DFT results

Crystal & Space group & Method & Average distance from Nb to its 14 nearest neighbors [Å] & Average distance from Ta to its 14 nearest neighbors [Å] \\
\hline
Ta$_2$Nb$_2$Pt & Cm, no. 8 & r2SCAN & 3.006 & 3.008 \\